DFT results

InAl2P3 [Pmm2], -2.4% biaxial strain in the (010) plane by DFT (PBE) → lowest zone-center optical phonon frequency (negative if imaginary) 57.97 cm⁻¹
WTiO4 [I-4m2, No. 119], (001) in-plane biaxial strain of +2%, no out-of-plane cell relaxation by PBEsol+U → density of states within about 0.2 eV of the Fermi energy 0.396 states/eV per atom, strain energy 18.18 meV/atom, average in-plane stress (σxx + σyy)/2 (tensile > 0) 12.91 GPa